Computed values

## Y5RhPd4(110) surface (P4/mmm), film 4.9 angstroms in thickness
r²SCAN results
remark: doubtful
electronic density of states near the Fermi level (within about 0.2 eV): 0.692 states/eV per atom

## Hf3Ir3Co3Al2In (Imm2)
r²SCAN results
atomic volume: 15.3 Å^3/atom

## Zr5In (P-62m)
r²SCAN results
electronic density of states near the Fermi level (within about 0.4 eV): 0.907 states/eV per atom

## Ir3Sn4, (10-11)-oriented film, thickness ~7 Å, Si replacing the outermost Sn atoms
PBEsol results
vacuum work function: 5.01 eV